Simulation summary

Q: What does DFT (r2SCAN) give for a Ga atom (bonded to 4 O at 1.81 to 1.87 Å) in amorphous InGaZnO4 of low density (5.24 g/cm³) (defect-free, quenched sample 8) (remark: such values missed their lab check; a learned potential made the glass)?
A: The nuclear quadrupole coupling constant C_Q of ⁷¹Ga is 16.5 MHz and the EFG asymmetry parameter η is 0.25.

Task: estimate the HSE06 on r²SCAN geometries result for a Ga atom (bonded to 4 O at 1.81 to 1.91 Å) in In-Ga-Zn oxide (amorphous, 3:1:2 metal atomic ratio) (quenched structure 7, no defects) (remark: such values missed their lab check; a learned potential made the glass).
Answer: nuclear quadrupole coupling constant C_Q of ⁷¹Ga 25.3 MHz

Task: estimate the HSE06 on r²SCAN geometries result for a Ga atom (bonded to 4 O; 3.44 Å from the defect) at an O vacancy holding one H (charge -1; as H on metal; the missing O was bonded to 3 Ga; nearest metals Ga at 1.6 Å, Ga at 1.9 Å, Ga at 2.4 Å, Ga at 3.2 Å and Ga at 3.5 Å) in a-Ga2O3 (remark: such values missed their lab check; a learned potential made the glass; metals trap two of the electrons, and in HSE06 such forms are almost never as stable as charge +1).
Answer: nuclear quadrupole coupling constant C_Q of ⁷¹Ga 19.9 MHz

Q: What does DFT (r2SCAN) give for a Ga atom (bonded to 4 O; 2.64 Å from the defect) at an O vacancy holding two H (charge 0; as two H on metals; the missing O was bonded to 2 Ga and 1 Zn; nearest metals Ga at 1.7 Å, Zn at 2.0 Å, Ga at 2.0 Å, Ga at 3.1 Å and In at 3.4 Å) in In-Ga-Zn oxide (amorphous, 1:3:2 metal atomic ratio) (remark: such values missed their lab check; a learned potential made the glass)?
A: The nuclear quadrupole coupling constant C_Q of ⁷¹Ga is 25.5 MHz and the EFG asymmetry parameter η is 0.13.

Task: estimate the r²SCAN with semicore states result for a Ga atom (bonded to 5 O at 1.83 to 2.04 Å) in amorphous In-Ga oxide (In:Ga = 1:5) (defect-free, quenched sample 1) (remark: such values missed their lab check; a learned potential made the glass).
Answer: nuclear quadrupole coupling constant C_Q of ⁷¹Ga -26.9 MHz

Q: What does DFT (r2SCAN) give for a Ga atom (bonded to 4 O; 3.43 Å from the defect) at an O vacancy (charge +2; the missing O was bonded to 2 In, 1 Ga and 1 Zn; nearest metals In at 2.2 Å, Ga at 2.3 Å, In at 2.3 Å, Zn at 2.9 Å and Zn at 3.4 Å) in In-Ga-Zn oxide (amorphous, 2:1:3 metal atomic ratio) (remark: such values missed their lab check; a learned potential made the glass; includes a lasting rearrangement of the glass; the sign means little, as η is near 1)?
A: The nuclear quadrupole coupling constant C_Q of ⁷¹Ga is -17.5 MHz and the EFG asymmetry parameter η is 0.91.

Task: estimate the DFT (r2SCAN) result for a Ga atom (bonded to 4 O at 1.81 to 1.86 Å) in amorphous GaZnO_x (Ga/Zn = 5/1) (quenched structure 2, no defects) (remark: such values missed their lab check; a learned potential made the glass).
Answer: nuclear quadrupole coupling constant C_Q of ⁷¹Ga -16.5 MHz and EFG asymmetry parameter η 0.27

Task: estimate the LAK on r²SCAN geometries result for a Ga atom (bonded to 4 O; to 5 O without the defect; 2.42 Å from the defect) at interstitial H (charge +1; as a hydroxyl; nearest metals Ga at 2.4 Å, In at 2.4 Å, In at 2.7 Å, Zn at 2.8 Å and Zn at 3.0 Å) in In-Ga-Zn oxide (amorphous, 2:1:2 metal atomic ratio) (remark: such values missed their lab check; a learned potential made the glass).
Answer: nuclear quadrupole coupling constant C_Q of ⁷¹Ga 18.9 MHz

Q: What does DFT (r2SCAN) give for a Ga atom (bonded to 4 O; 3.68 Å from the defect) at an O vacancy holding two H (charge 0; as two H on metals; the missing O was bonded to 2 Ga and 1 Zn; nearest metals Ga at 1.8 Å, Zn at 1.9 Å, Ga at 2.2 Å, Zn at 3.2 Å and Ga at 3.2 Å) in amorphous GaZnO_x (Ga/Zn = 1/1) (remark: such values missed their lab check; a learned potential made the glass)?
A: The nuclear quadrupole coupling constant C_Q of ⁷¹Ga is 17.8 MHz and the EFG asymmetry parameter η is 0.66.

Q: What does HSE06 on r²SCAN geometries give for a Ga atom (bonded to 5 O at 1.89 to 2.08 Å) in amorphous In-Ga-Zn oxide (In:Ga:Zn = 1:1:2) (defect-free, quenched sample 2) (remark: such values missed their lab check; a learned potential made the glass)?
A: The nuclear quadrupole coupling constant C_Q of ⁷¹Ga is -11.5 MHz.

Task: estimate the HSE06 on r²SCAN geometries result for a Ga atom (bonded to 5 O; 3.11 Å from the defect) at an O vacancy holding one H (charge +1; as H on metal; the missing O was bonded to 3 In and 1 Ga; nearest metals Ga at 1.7 Å, In at 2.2 Å, In at 2.5 Å, Ga at 3.3 Å and In at 3.4 Å) in amorphous InGaO_x (In/Ga = 3/1) (remark: such values missed their lab check; a learned potential made the glass; the sign means little, as η is near 1).
Answer: nuclear quadrupole coupling constant C_Q of ⁷¹Ga -13.4 MHz

Q: What does DFT (r2SCAN) give for a Ga atom (bonded to 4 O at 1.83 to 1.92 Å) in amorphous In-Ga-Zn oxide (In:Ga:Zn = 2:1:1) (defect-free, quenched sample 7) (remark: such values missed their lab check; a learned potential made the glass)?
A: The nuclear quadrupole coupling constant C_Q of ⁷¹Ga is 23.9 MHz and the EFG asymmetry parameter η is 0.60.